First-principles data

Task: estimate the LAK on r2SCAN geometries result for an O atom (bonded to 4 In at 2.14 to 2.20 Å) in amorphous In-Ga-Zn oxide (In:Ga:Zn = 3:1:1) (defect-free, quenched sample 2) (remark: such values missed their lab check; a learned potential made the glass; the sign means little, as η is near 1).
Answer: nuclear quadrupole coupling constant C_Q of ¹⁷O -1.76 MHz

Q: What does B2GP-PLYP-D3(BJ)//ωB97X-D3(BJ) give for the fragmentation of an isolated ZnCl2(NH3) molecule into ZnCl2⁻ and NH3 upon electron attachment (remark: not checked against measurements)?
A: The thermochemical threshold at 0 K is -0.23 eV.

Task: estimate the r2SCAN+rVV10 result for the etch step (*O)SiF3 + HF(g) → *OH + SiF4(g) (HF breaking the last Si-O back bond) on single-silanol-terminated (101) surface of α-cristobalite SiO2 with a hydroxyl density of 4.9 nm⁻² (simulation box with 1.63 nm² in-plane area) (remark: not checked against measurements).
Answer: energy change on adsorption of the intact reactant (negative if bound) -0.64 eV, reaction energy from separated reactants to separated products -0.03 eV, E(adsorbed products) − E(separated reactants) -0.38 eV and E_des of the gaseous product 0.35 eV

Task: estimate the DD-r2SCAN result for magnesium at a substitutional site in Si (ground-state structure at each charge state q).
Answer: lowest principal value of the force dipole tensor at defect charge q = 0 (positive when it dilates the crystal) 4.7 eV, middle principal value of the elastic dipole tensor Pij at q = 0 (positive = expands the crystal) 5.5 eV and elastic dipole tensor, max. principal value (q = 0, > 0 for expansion) 11.3 eV